optB86b-vdW run on Ti2AgAl (space group #123) finished: volume = 16.2 Å³/atom
GGA-PBE run on PrTiO2N (space group #33) finished: volume = 12.4 Å³/atom
r2SCAN meta-GGA run on ZrTiC2 (space group P63/mmc) finished: volume = 11.6 Å³/atom
r2SCAN meta-GGA run on HfW4Re3Os2 (space group #123) finished: volume = 15.6 Å³/atom